Calculations on LiTmS2 (R-3m) with r2SCAN meta-GGA yield a volume of 19.7 Å³/atom.

Calculations on Si2H2Cl4 (P21/c) (at 2 GPa) with HSE06+D3 yield a computed smallest direct gap of 5.830 eV.

Calculations on CuInSn2O6 (R3) with r2SCAN meta-GGA yield a volume of 12.4 Å³/atom.

With DFT-LDA, we obtain for SnSeHBr (R3m) a lowest optical phonon at the zone centre (negative if imaginary) of 32.22 cm⁻¹.

With HSE06 hybrid DFT, we obtain for IrGe4 (P3121) a density of states within about 0.4 eV of the Fermi level of 0.161 states/eV per atom.

Calculations on MgCu3 (Pmmn) with PET-MAD-S 1.6 (machine-learned potential) (remark: without LO-TO splitting) yield a highest zone-center phonon of 305 cm-1.

With MACE-MPA-0 (machine-learned potential), we obtain for Rh2CoAl3 (P4/mmm) an elastic constant C44 of 120.1 GPa, a Poisson's ratio (Hill average) of 0.272, a longitudinal speed of sound in a polycrystal of 6.829 km/s, a transverse speed of sound in a polycrystal of 3.820 km/s and an elastic Debye temperature of 539.7 K.

With DFT (PBEsol), we obtain for Mg3Zn3Se5Te (P3m1) a formation energy of -0.87 eV/atom.

With r2SCAN+D3(BJ), we obtain for C20H18 (C2) a computed smallest direct gap of 3.361 eV.

With DFT (PBEsol), we obtain for AuSbS2 (Pnma) (at 3 GPa) an electron effective mass of 0.40 m_e.

Calculations on SnWO5 (C2) ([010] axis strained uniaxially by +1%) with r2SCAN meta-GGA yield a longest distance from W to its first shell of neighbours of 2.116 Å and a mean transverse strain of -0.283 %.

With HSE06 hybrid DFT, we obtain for cobalt digermanide (P42/mnm) a computed band gap of 0.00 eV. Experimentally, CoGe2 (phase not stated) has a band gap of 0 eV (metallic, no gap).